Simulation summary

O at an interstitial site near the interface between (1-100)-oriented 4H-SiC and its SiO2 overlayer (0.1 Å into the amorphous SiO2 from interface 2, bonded to 3 Si at charge +2, bonded to 2 Si at charge -2) was studied in HSE06 hybrid DFT (remark: one site in one model; its rebonding leaves an atom further out short of a bond; this method missed its lab check), where its Fermi contact term of the C-13 hyperfine interaction on the highest-spin-density atom, charge state -1 equals 62.3 MHz.